Simulation summary

We ran transition-state theory on PBEsol on a single Ag atom adsorbed at the B step edge (triangular microfacet) of Ti(0001) (remark: the same calculation in r2SCAN+rVV10 missed its lab check on barriers; the prefactor is assumed, and may be tenfold off) and found that its Γex per path for step descent at 25 °C is 5.3e+06 s⁻¹, its Γex per path for step descent at 100 °C is 6.6e+07 s⁻¹, its Γex per path for step descent at 250 °C is 1.2e+09 s⁻¹ and its Γex per path for step descent at 400 °C is 5.7e+09 s⁻¹.